First-principles data

Crystal	Space group	Case	Theory	Calculated largest gap near E_F [eV]	Calculated E_LUMO − E_HOMO [eV]	experiment
dimagnesium silicate	Cmc2_1, No. 36	Ca(Mg) (4-fold site), 1 of 12 replaced	DD-r2SCANH	8.485	8.485	undoped Mg2SiO4 (forsterite, Pnma): band gap 7.8 eV